Crystal & Symmetry & System & Functional & Remark & Result \\
\hline
Sc3InN4 & Pm-3m & - & PET-OMat-S (machine-learned potential) & - & frequency of the highest optical mode at Γ in the computed cell 515.1 cm⁻¹; ΔH$_{mix}$ relative to ScN (Fm$\bar{3}$m) and InN (Fm$\bar{3}$m) 52.32 meV atom⁻¹ \\
Al$_5$GaN$_6$ & P31m & substitutional cadmium impurity at the aluminum site (CdAl) (site 2 of 2), 6.67% Cd substitution & HSE06 & doubtful & total magnetic moment per cell 1 Bohr magnetons \\